DFT results

crystal, case, theory, remark, result
amorphous HfO2 with 6.7 × 10¹⁴ F atoms/cm², "reaction Ru(tmm)(CO)3 → Ru(tmm)(CO)2* + CO (Ru(tmm)(CO)3 = tricarbonyl(trimethylenemethane)ruthenium) at a full inhibitor layer of aniline (bound by aniline → aniline*; 3.3 per nm²), less one molecule per cell,, 1.19 nm² supercell, gas pressure 10 Pa", transition-state theory on rev-vdW-DF2//r2SCAN+rVV10, not checked against measurements; one patch of a glass that a learned potential made; the slab has a lower form; with estimated vibrations, "Arrhenius activation energy for reaction from the adsorbed state (250 °C) 1.94 eV; log10[k(250 °C)/s⁻¹] for the adsorbed precursor state reacting -6.0; log kb (base 10, backward reaction, s⁻¹) at 250 °C 10.3; log10 of the reactive sticking probability at 250 °C -18.5"
clean (100) surface of TiN, "reaction C4H12NSi* → CH3* + C3H9NSi* at a full inhibitor layer of bis(dimethylamino)dimethylsilane (bound by SiMe2(NMe2)2 → SiC4H12N* + C2H6N*; 1.1 per nm²), 1.78 nm² supercell", RPBE//r2SCAN+rVV10, r2SCAN+rVV10 missed its lab check on layers' densities and losses, activation barrier 1.90 eV